Computed values

Task: estimate the EAM (force field) result for the (110) facet of FeCo₄ intermetallic [I4/m] (thickness t = 8.8 Å).
Answer: surface energy 2.19 J/m²

Q: What does MACE-MPA-0 (machine-learned potential) give for the (101) surface of Zr4NiBi2 [I4/mcm] (11.5 Å film)?
A: The surface energy is 1.27 J/m².

Task: estimate the DFT-PBEsol result for ordered Zr₀.₄Ti₀.₆C (001) [Immm] (thickness t = 7.9 Å).
Answer: surface energy 3.47 J/m²

Task: estimate the GAM result for the (10-10) surface of BaTaSe3 [P63/mmc] (18.4 Å film) (remark: doubtful: it includes the strain energy of another functional's geometry).
Answer: surface energy 0.17 J/m²

Q: What does HSE12s give for the (100) surface of RhPt8Pd2 [C2/m] (20.3 Å film) (remark: doubtful: it includes the strain energy of another functional's geometry)?
A: The surface energy is 1.72 J/m².

Task: estimate the DFT-HSE06 result for Bi₂SSe₂ (001) [Pnma] (thickness t = 17.3 Å).
Answer: surface energy 0.24 J/m²

Q: What does DFT-HSE06 give for the (010) facet of lithium thallium zinc selenide (LiTlZnSe₂) [C2/m] (thickness t = 8.3 Å)?
A: The surface energy is 0.30 J/m².

Q: What does vdW-DF3-opt1 give for the (001) facet of Ir₂Ni intermetallic [I4/mmm] (thickness t = 5.4 Å) (remark: doubtful: it includes the strain energy of another functional's geometry)?
A: The surface energy is 3.35 J/m².

Q: What does MACE-MPA-0 (machine-learned potential) give for In₄GaAs₃Sb₂ (112̄0) [R3m] (thickness t = 8.7 Å)?
A: The surface energy is 0.37 J/m².

Task: estimate the BLYP result for the (001) facet of lanthanum iridium oxide (LaIrO₄) [P2₁/c] (thickness t = 11.1 Å) (remark: doubtful: it includes the strain energy of another functional's geometry).
Answer: surface energy 0.76 J/m²

Q: What does DFT-HSE06 give for the (11-20) surface of Mg2CdZnSe4 [P3m1] (10.4 Å film)?
A: The surface energy is 0.35 J/m².

Task: estimate the r2SCAN+rVV10 result for the (100) surface of CrPd8 [I4/mmm] (8.2 Å film) (remark: not the ground state; doubtful: it includes the strain energy of another functional's geometry).
Answer: surface energy 2.20 J/m²

Task: estimate the WC result for the (101̄0) facet of Mg₃Y₃Rh₂Zn intermetallic [P6̄2m] (thickness t = 6.4 Å) (remark: doubtful: it includes the strain energy of another functional's geometry).
Answer: surface energy 1.41 J/m²

Task: estimate the DFT-HSE06 result for the (112̄0) facet of PtPd₂Au intermetallic [R3̄m] (thickness t = 11.1 Å) (remark: doubtful: it includes the strain energy of another functional's geometry).
Answer: surface energy 1.50 J/m²

Q: What does MACE-MPA-0+D3(BJ) (machine-learned potential) give for CuAlSeTe (010) [Cc] (thickness t = 8.2 Å)?
A: The surface energy is 0.57 J/m².

Q: What does DFT-r2SCAN give for the (100) facet of zirconium nickel copper silicide (ZrNiCuSi₂) [I4̄m2] (thickness t = 3.7 Å)?
A: The surface energy is 2.13 J/m².

Task: estimate the r2SCAN+rVV10 result for K₂VCl₃F (010) [Immm] (thickness t = 12.2 Å) (remark: not the ground state; doubtful: it includes the strain energy of another functional's geometry).
Answer: surface energy 0.41 J/m²

Task: estimate the DFT-PBEsol result for the (101) surface of CaAg4Zn2 [I4/mmm] (12.5 Å film).
Answer: surface energy 1.08 J/m²

Task: estimate the HSE12s result for the (001) surface of Ru2ZnO6 [P42/mnm] (9.1 Å film) (remark: doubtful: it includes the strain energy of another functional's geometry).
Answer: surface energy 0.14 J/m²

Task: estimate the PET-OMAD-S (machine-learned potential) result for the (100) facet of calcium palladium gallium germanide (CaPd₂GaGe) [P4/nmm] (thickness t = 8.3 Å).
Answer: surface energy 0.99 J/m²

Task: estimate the HSE03 result for Hg₂Zn₃Se₄Te (010) [R3m] (thickness t = 6.3 Å) (remark: doubtful: it includes the strain energy of another functional's geometry).
Answer: surface energy 0.24 J/m²

Task: estimate the r2SCAN+rVV10 result for the (112̄0) facet of palladium nickel fluoride (PdNiF₆) [R3̄] (thickness t = 12.3 Å).
Answer: surface energy 1.01 J/m²

Q: What does DFT-HSE06 give for Sr₂Ti₂AsSbOF₂ (100) [I4mm] (thickness t = 4.0 Å) (remark: doubtful: it includes the strain energy of another functional's geometry)?
A: The surface energy is 0.82 J/m².

Q: What does DFT-PBEsol give for the (010) facet of Rh₅Sn intermetallic [C2/m] (thickness t = 7.8 Å)?
A: The surface energy is 2.25 J/m².